Calculated properties

Compound	Case	Functional	Remark	Result
TS geometry for migration of atomic fluorine into the NiSi(111) surface terminated by both Ni and Si	axes b < a < c, the most weakly bound atom of an adsorbed layer of 10.4 F atoms/nm² (8 per cell), with the others left on the surface, between its most stable site on the surface and that up to 2.15 Å deep	rev-vdW-DF2	the saddle leads to a state with another adatom moved	magnitude of the largest host-atom displacement from all F in the simulation cell 1.02 Å; total host strain energy E_strain from all F atoms in the cell 3.08 eV
O-terminated TiN(111) (1 ML of O on the sites of the next N layer, with H on one third of the O atoms)	F atom (in HF, which has no bond to the surface; bonded to H; donating an H bond to O) of reacted ClF3 (split into Cl (on Ti), 2 × F (on Ti) and HF (with H from the slab, with no bond to the surface)), at a coverage of 1.08/nm²	r2SCAN ΔSCF on r2SCAN+rVV10 geometries	not checked against measurements; an idealized termination; other products may be lower	ΔEB(F 1s) + Φ(adsorbate-free surface), relative to the average over 3 F bonded to Cl in gaseous ClF₃ -4.13 eV; initial-state part of the F 1s shift (relative to F bonded to Cl in gaseous ClF3, a mean over 3 such atoms, after adding the adsorbate-free surface's work function) -4.11 eV; final-state (screening) part of the F 1s shift (relative to F bonded to Cl in gaseous ClF3, a mean over 3 such atoms, after adding the adsorbate-free surface's work function) -0.02 eV
Hf–O bond cleavage in Hf(OH)₃-OHf(OH)₃ (a cluster model of HfO₂) by F⁻ in aqueous solution	6 extra explicit H2O, [etchant] = 1 M, incoming ligand coordinates to the metal first	ωB97M-V/SMD//B3LYP-D4	this method missed its lab check; the metal has fewer neighbors than in many solids, so may react far more easily than its film; the metal may hold too few waters; ωB97M-V's barriers on metals are below measured ones; forms with a further bridge, which can be much lower, were left out	gas-phase electronic energy term in the Gibbs free energy barrier ΔG‡ at 25 °C 13.6 kJ/mol; ΔΔG‡_solv (continuum model, 25 °C) 28.0 kJ/mol; zero-point vibrational energy (ZPVE) contribution to the Gibbs energy of activation at 25 °C 1.0 kJ/mol; thermal enthalpy contribution to ΔG‡ at 25 °C -4.0 kJ/mol; entropic contribution (−TΔS‡) to the Gibbs free energy of activation at 25 °C 8.8 kJ/mol
Ni(CO)₄* on NiSi₂(111) (Si-terminated) with 15.6 Ni per nm² pre-adsorbed	periodic surface cell of 1.15 square nanometres	optB88-vdW//rev-vdW-DF2	the same calculation in rev-vdW-DF2 missed its lab check on clean surfaces; an adsorbed state may be short-lived; it may split as it lands	binding energy to the surface (negative if bound) -1.14 eV